Calculations on an O atom (bonded to 3 In and 1 Zn; to 2 In and 1 Zn without the defect; 2.90 Å from the defect) at interstitial H (charge -1; as H on metal; nearest metals In at 1.8 Å, In at 2.7 Å, Zn at 2.8 Å, Zn at 2.9 Å and Zn at 3.5 Å) in In-Ga-Zn oxide (amorphous, 2:1:1 metal atomic ratio) with DFT-r2SCAN (remark: such values missed their lab check; a learned potential made the glass; usually not the lowest form at this charge) yield a nuclear quadrupole coupling constant C_Q of ¹⁷O of 3.93 MHz and an electric-field-gradient (EFG) asymmetry η of 0.70.
With DFT-HSE06, we obtain for an oxygen-site vacancy paired with a hydrogen interstitial (V_O–H_i) in ordered Hf0.5Zr0.5O2 (space group Pc, monoclinic) (on the O sublattice with 1 Hf and 2 Zr neighbours, average bond length 2.11 Å, total magnetization 0 μB for q = -1 and 1 μB for q = -2, in a metastable structure at q = -1) (remark: such values missed their lab check) an E_rel (q = -1, from the q = -2 geometry) of 0.99 eV, a Huang–Rhys factor on the q = -1 potential energy surface, starting from the q = -2 structure of 32, an effective vibrational quantum ħΩ at charge -1 along the generalized coordinate Q between charge states -1 and -2 of 24 meV, an E_rel (q = -2, from the q = -1 geometry) of 0.85 eV, a Huang–Rhys factor on the q = -2 potential energy surface, starting from the q = -1 structure of 26 and an effective vibrational quantum ħΩ at charge -2 along the generalized coordinate Q between charge states -1 and -2 of 25 meV.
Calculations on Mg on Al's site next to a vacancy of N in wurtzite AlN (space group P63mc) (charge +1, spin 1/2, about Cs symmetry, nucleus: Al with 4 N at 1.86 to 1.92 Å, 2.97 Å from the atom with the most spin, mean of 2 alike) with PBEsol on HSE06 geometries (remark: rough, as it's sensitive to the k-mesh; the isotropic part lacks core polarization) yield a ²⁷Al Fermi contact coupling A_iso of 10.6 MHz and a ²⁷Al anisotropic hyperfine constant b (A∥ = a + 2b) of 0.63 MHz.
Calculations on the dissociation of adsorbed CHCHCH into adsorbed C2H2 and CH on Ni/Si-terminated NiSi(010) (lattice parameters b < a < c) with harmonic transition-state theory on rev-vdW-DF2 (remark: this method missed its lab check on barriers; the barrier may be too low, as DFT didn't follow the whole path) yield a log10 of the forward rate constant in s⁻¹ at 200 °C of 3.7, a log10 of the forward rate constant in s⁻¹ at 300 °C of 5.4, a log10 of the forward rate constant in s⁻¹ at 400 °C of 6.5 and a log₁₀(k_−1/s⁻¹), reverse step, per site with θ = 1 for each reacting adsorbate, T = 300 °C of 3.6.
With rev-vdW-DF2//r2SCAN+rVV10, we obtain for WF6 adsorbed on bare α-Al2O3(1-102) (coverage 0.82 per nm², intact) (remark: not checked against measurements; partly dissociated, with a bond stretched by over 18%; a bond of the surface opens) an electronic adsorption energy ΔE_ads, exothermic negative of -2.82 eV.
Calculations on an O atom (bonded to 1 In and 3 Zn; 2.93 Å from the defect) at an O vacancy holding one H (charge +1; as H on metal; the missing O was bonded to 2 In and 2 Zn; nearest metals Zn at 2.0 Å, In at 2.2 Å, Zn at 2.3 Å, In at 2.4 Å and In at 2.8 Å) in amorphous indium-zinc oxide (1:5 In:Zn) with DFT-r2SCAN (remark: such values missed their lab check; a learned potential made the glass) yield a nuclear quadrupole coupling constant C_Q of ¹⁷O of -1.91 MHz and an electric-field-gradient (EFG) asymmetry η of 0.59.
With rev-vdW-DF2, we obtain for solid La(thd)3(bipy) (molecular crystal, space group P-1, Z = 2 in the primitive cell, hypothetical structure based on the Dy analogue) (remark: this method missed its lab check on differences between like compounds; this functional's sublimation energies depend on the pseudopotentials) an energy of sublimation in the static-lattice approximation of 216.4 kJ mol⁻¹, a sublimation enthalpy ΔH_sub at 298 K of 212.1 kJ mol⁻¹, an E_coh (relative to isolated molecules at the in-crystal geometry) of 234.3 kJ mol⁻¹ and a molecular relaxation energy (gas-phase minimum minus isolated molecule at its crystal geometry) of -17.9 kJ mol⁻¹.
With DFT-r2SCAN, we obtain for palladium diffusing by the vacancy mechanism in Ru2Al3 (space group I4/mmm, tetragonal) (starting from Pd_Al + V_Al, lowest-energy pair with Pd moved to the Ru site) (remark: not checked against measurements; an upper bound; activation energies built on it missed their lab check) an in-plane migration barrier, (001) plane of 1.44 eV, an upper-bound activation energy for migration in three dimensions of 3.05 eV and a peak energy of the highest impurity–vacancy exchange step, measured from the most strongly bound impurity–vacancy pair of 0.51 eV.
With HSE06 ΔSCF on r2SCAN geometries, we obtain for an In atom (with a share of the trapped electrons; neighbours O at 2.11, 2.18, 2.22 and 2.32 Å; nearest metal In at 2.96 Å; 2.6 Å from the defect) at interstitial H (charge -1; as a hydroxyl; nearest metals Ga at 2.4 Å, In at 2.5 Å, In at 2.6 Å, Ga at 3.1 Å and In at 3.2 Å) in amorphous indium-gallium oxide (1:1 In:Ga) (remark: not checked against measurements; a learned potential made the glass; metals trap two of the electrons, and in HSE06 such forms are almost never as stable as charge +1; includes a lasting rearrangement of the glass; without the cell's charged background, about 0.2 eV higher per unit of positive charge) an In 3d core-level shift (CLS) from the mean In binding energy in the pristine film of -0.29 eV.
With CCSD(T)//ωB97X-D3(BJ), we obtain for the gas-phase CpH elimination InCp + CH3SH → In(CH3S) + HCp (remark: the same calculation in ωB97M-V missed its lab check on activation energies; its basis overbinds saddles with such heavy atoms, so the barrier is probably too low) an activation enthalpy ΔH‡ at 298 K for the singlet pathway from isolated reactants of 68.9 kJ mol⁻¹.
Calculations on the reaction Ni(dmap)* + H* → Ni* + Hdmap* on Al-terminated Ni2Al3(10-11) (Hdmap: 1-dimethylamino-2-propanol, dmap: 1-dimethylamino-2-propoxide) with harmonic transition-state theory on RPBE//rev-vdW-DF2 (remark: the saddle is only one stage's, and another may be higher; DFT didn't follow the whole path) yield a log10 of the forward rate coefficient in s⁻¹ per surface site at 200 °C, for unit coverages of the reactants of -9.5, a log10 of the forward rate coefficient in s⁻¹ per surface site at 300 °C, for unit coverages of the reactants of -5.5, a log10 of the forward rate coefficient in s⁻¹ per surface site at 400 °C, for unit coverages of the reactants of -2.7 and a log₁₀(k_−1/s⁻¹), reverse step, per site with θ = 1 for each reacting adsorbate, T = 300 °C of 12.1.
With r2SCAN+rVV10, we obtain for AlEt3 adsorbed on bare MgO(100) (coverage 0.71 × 10¹⁴ cm⁻², molecular state) (remark: not checked against measurements; counts from the monomer, though the vapour can be largely dimers) an electronic adsorption energy ΔE_ads, exothermic negative of -2.10 eV.
With ωB97M-V/C-PCM//B3LYP-D4, we obtain for neutral Si–O bond hydrolysis in Si(OSiH3)F2–OSiH3 (SiO2 cluster model) in water (+2 explicit H2O, pure H2O, associative) (remark: this method missed its lab check) a G(reactant complex) − G(separated reactants) at 25 °C of 27.2 kJ mol⁻¹, a Gibbs free energy change at 25 °C from the separated reactants to transition state 1 (Si-O bond-forming step) of 40.6 kJ mol⁻¹, a relative Gibbs energy of intermediate 1 (adduct, 25 °C, separated reactants = 0) of 27.1 kJ mol⁻¹, a Gibbs free energy of the second transition state (H transfer) relative to the separated reactants at 25 °C of 63.9 kJ mol⁻¹, a relative Gibbs energy of the adduct INT2 (25 °C, separated reactants as zero) of 51.8 kJ mol⁻¹ and an Int3 adduct free energy vs. free reactants (25 °C) of 47.3 kJ mol⁻¹.
Calculations on the gas-phase protolysis Ir(acac)3 + CH3OH → Ir(CH3O)(acac)2 + Hacac (Hacac: acetylacetone (enol), acac: acetylacetonate) with PW6B95-D3(BJ)//ωB97X-D3(BJ) (remark: the same calculation in ωB97M-V missed its lab check on transition metals' reaction enthalpies) yield a reaction enthalpy ΔH_r (298 K) of 165.5 kJ mol⁻¹.
With rev-vdW-DF2, we obtain for EtCp ligand loss, Al(N(CH3)2)2(EtCp)* → Al(N(CH3)2)2* + EtCp*, on the Al/Co-terminated CoAl(110) surface (remark: this method missed its lab check; an adsorbate's ring lies on the surface, and has nearly left its metal) an E_a from the adsorbed reactant of 0.45 eV.
Calculations on an O atom (neighbours Ga at 1.84 Å (which has 4 O), Ga at 1.85 Å (4 O), Zn at 1.93 Å (4 O); 3.76 Å from the defect) at an O vacancy (charge +2; the missing O was bonded to 2 Ga and 1 Zn; nearest metals Ga at 1.9 Å, Zn at 2.0 Å, Ga at 2.7 Å, Ga at 3.3 Å and Zn at 3.4 Å) in amorphous gallium-zinc oxide (1:1 Ga:Zn) with r2SCAN ΔSCF (remark: not checked against measurements; a learned potential made the glass; without the cell's charged background, about 0.2 eV higher per unit of positive charge) yield an O 1s core-level shift (CLS) from the mean O binding energy in the pristine film of 0.22 eV.
Calculations on interstitial H near the interface of pseudomorphic Ge on Si(001) (d = 4.1 Å into Si from interface 1, 2-fold Si coordination for q = +1, 1-fold for q = -1) with DFT-HSE06 (remark: one site in one model; one charge is only metastable; this method missed its lab check) yield a Fermi energy relative to the Ge VBM at which charge states 0 and -1 are equally stable of -0.34 eV, a depth of the (0/-1) transition level below the Ge conduction band edge of 0.78 eV, a Fermi energy relative to the Si VBM at which charge states 0 and -1 are equally stable of 0.63 eV and a depth of the (0/-1) transition level below the Si conduction band edge of 0.50 eV.
Calculations on the reaction Si-O + H2 → Si-H + H-O of one molecule with one Si-O bond in amorphous La2Si2O7 (at one 1.59 Å bond picked for a low transition state, with the attacked Si bonded to 4 O, and the leaving O to 1 Si and 2 La at angles of 94° and 114° to the bond) with r2SCAN on r2SCAN+rVV10 geometries (remark: barely checked against measurements; a learned potential made the glass; other bonds change too; probably about 0.2 eV too low, to judge by coupled cluster on molecules; the search is unsure in glasses with a metal; the attacked bond doesn't fully break) yield a reaction barrier measured from the free molecule and the empty glass of 1.34 eV and a transition-state energy above the molecule's lowest state beside the bond of 1.31 eV.
With rev-vdW-DF2, we obtain for an adlayer of CH3O on Al-terminated NiAl(100) (1.0 nm² cell) (remark: not checked against measurements) a mean energy of formation per adspecies at a surface density of 10.0 nm⁻², relative to CH4(g), H2O(g) and H2(g) of -0.40 eV, a mean energy of formation per adspecies at a surface density of 11.0 nm⁻², relative to CH4(g), H2O(g) and H2(g) of -0.20 eV and a mean energy of formation per adspecies at a surface density of 12.1 nm⁻², relative to CH4(g), H2O(g) and H2(g) of -0.02 eV.
Calculations on S on O's site in monoclinic ZrO2 (space group P21/c) (charge +1, spin 1/2, on the O site with 3 Zr at a mean 2.09 Å, about C1 symmetry) with PBEsol on HSE06 geometries (remark: this charge is never the stable one) yield a total spin population on the O atoms of 0.46 electrons, a total spin population on the S atoms of 0.49 electrons and a total spin population on the Zr atoms of 0.04 electrons.
Calculations on the etch step F2(g) → F (near the surface, with no covalent bond to it) + F (on 1 B) (F2 breaking its F-F bond) on monolayer h-BN (supercell cross-section 1.35 nm²) with RPBE//r2SCAN+rVV10 (remark: not checked against measurements) yield a lowest-energy-product ΔE for the same dissociation, from separated reactants, bonding may differ from the equation of -0.73 eV.
Calculations on an O atom (bonded to 1 In and 3 Zn; 2.60 Å from the defect) at interstitial H (charge -1; as H on metal; nearest metals Zn at 1.7 Å, In at 1.8 Å, Zn at 2.7 Å, Zn at 2.8 Å and Zn at 3.0 Å) in In-Ga-Zn oxide (amorphous, 2:1:3 metal atomic ratio) with DFT-r2SCAN (remark: not checked against measurements; a learned potential made the glass; usually not the lowest form at this charge; includes a lasting rearrangement of the glass; without the cell's charged background, about 0.2 eV higher per unit of positive charge; with the core hole its sign may differ) yield an O 1s BE shift (initial state only) vs. mean O BE of the defect-free film of -0.31 eV and a defect-induced initial-state shift in the O 1s binding energy of the same atom of -0.21 eV.
With DFT-r2SCAN, we obtain for an unsupported nanowire of diameter 0.47 nm with its axis along [100], made of ScAl (space group Pm-3m, cubic) (3 atoms per unit cell, composition Al2Sc) (remark: the relaxation wasn't fully converged; magnetic here, unlike the bulk, perhaps spuriously) a mean relative bond-length change Δd/d_0 on relaxing the ideal bulk-truncated structure of -5.3 % and a maximum wire width measured from nucleus to nucleus of 2.8 Å.
Calculations on gaseous GaCl(hfac) (name: chloro(hexafluoroacetylacetonato)gallium) with ωB97M-V//ωB97X-D3(BJ) (remark: not checked against measurements) yield an adiabatic electron affinity (EA_a) of 3.23 eV.
Calculations on aluminum incorporated on the gallium sublattice paired with iron incorporated on the gallium sublattice (Al_Ga–Fe_Ga) in gallium(III) nitride (M_tot = 5 μ_B at q = 0, M_tot = 4 μ_B at q = -1) with DFT-r2SCAN (remark: one charge would lose its carrier to a band; such values missed their lab check) yield a FWHM at 0 K of the luminescence from hole capture by a centre of charge -1 of 0.43 eV.
With DFT-r2SCAN, we obtain for a free-standing 0.44 nm thick (10-10) film of Pt2Al3 (space group P-3m1) (4 atomic layers, both faces Al-terminated, 300 K, current along [1-210]) (remark: not checked against measurements; very sensitive to the Fermi level) a Sharvin conductance per unit width of 2.03 G₀/nm, an area-specific ballistic conductance G_bal/A of 0.359 ×10¹⁵ S/m², a (G_bal/A)/(G_bal/A)_bulk of 0.742 and a σ/σ_bulk (same constant τ) of 0.438.
With HSE06 on r2SCAN+rVV10 geometries, we obtain for Hf0.75Zr0.25O2 with the monoclinic P21/c structure, Ga acceptors on 6.25% of the cation sublattice, O-site vacancies (1.56%) providing charge compensation (no applied stress, one SQS realization with cell contents Hf23Zr7Ga2O63) (remark: not checked against measurements) a theoretical band gap (counting any defect levels) of 5.39 eV.
With DFT-r2SCAN, we obtain for S on O's site next to Zn on Ga's site in β-Ga2O3 (space group C2/m) (charge +1, on the O site with 3 Ga at 1.84 to 1.94 Å and the Ga site with 6 O at 1.94 to 2.07 Å) (remark: such values missed their lab check) an initial-state chemical shift of the oxygen 1s binding energy, referenced to the perfect lattice, for the atom with the higher value of 2 distinct kinds lying 3.1 Å from the centre of the defect of 0.29 eV, an initial-state O 1s core-level binding energy shift relative to the pristine crystal for an atom 3.3 Å from the defect center of -0.04 eV, an initial-state O 1s core-level binding energy shift relative to the pristine crystal for an atom 3.9 Å from the defect center of 0.52 eV, an initial-state O 1s core-level binding energy shift relative to the pristine crystal for an atom 5.3 Å from the defect center of 0.55 eV, an initial-state O 1s core-level binding energy shift relative to the pristine crystal for an atom 5.5 Å from the defect center of 0.76 eV and an initial-state O 1s core-level binding energy shift relative to the pristine crystal for an atom 6.3 Å from the defect center of 0.56 eV.
Calculations on the transition state of the gas-phase oxygen transfer IrCp + N2O → IrOCp + N2 (S = 1 pathway) with ωB97X-D3(BJ) yield a breaking N–O bond length of 1.52 Å, a MBO(N–O) for the breaking bond of 0.80, a distance between the Ir and O atoms of the bond being made of 1.98 Å and a Mayer bond order between the bond-forming Ir and O atoms of 0.75.
Calculations on InMe3 adsorbed on GaAs(110), with one OH on each top Ga and one H on each top As (coverage 0.74 × 10¹⁴ cm⁻², molecular state) with r2SCAN+rVV10 (remark: not checked against measurements; the surface is metastable, as it has a lower form; at best metastable, as a reacted form is lower in r2SCAN+rVV10) yield an electronic adsorption energy ΔE_ads, exothermic negative of -1.12 eV.
Calculations on an In atom (bonded to 6 O; to 5 O without the defect; 3.92 Å from the defect) at an O vacancy (charge +2; the missing O was bonded to 2 In and 1 Ga; nearest metals Ga at 2.0 Å, In at 2.3 Å, In at 2.5 Å, Ga at 2.7 Å and In at 3.0 Å) in amorphous indium-gallium oxide (2:1 In:Ga) with HSE06 on r2SCAN geometries (remark: such values missed their lab check, which had only other elements; a learned potential made the glass) yield a ¹¹⁵In quadrupolar coupling constant C_Q of -186 MHz.
Calculations on AlH(CH3)2 adsorbed on Al-terminated γ-TiAl(110) precovered with 4.4 N(CH3)2 per nm² (cell cross-section 1.37 nm^2) with optB88-vdW//rev-vdW-DF2 (remark: the same calculation in rev-vdW-DF2 missed its lab check on clean surfaces; the layer rearranges into a higher form than its reference, and a lower one may exist; an adsorbed state may be short-lived) yield an adsorbate binding energy (negative = attractive) of -0.79 eV and an adsorption energy difference from the bare surface (positive if weaker) of 0.71 eV.